1. Mg4Pt5Ga [P4/mmm, #123]: r²SCAN imaginary part of the dielectric constant due to interband transitions at 3 eV 11, imaginary part of the dielectric constant due to interband transitions at 5 eV 5.5
2. HfZr2Co2 [P4/mbm, #127]: r²SCAN imaginary part of the dielectric constant due to interband transitions at 3 eV 15, imaginary part of the dielectric constant due to interband transitions at 5 eV 9.5
3. Ba2RhCu3Sb4 [P-4m2, #115]: r²SCAN imaginary part of the dielectric constant due to interband transitions at 3 eV 9.5, imaginary part of the dielectric constant due to interband transitions at 5 eV 8.1
4. LaFe2Ge2 [I4/mmm, #139]: r²SCAN imaginary part of the dielectric constant due to interband transitions at 3 eV 14, imaginary part of the dielectric constant due to interband transitions at 5 eV 9.8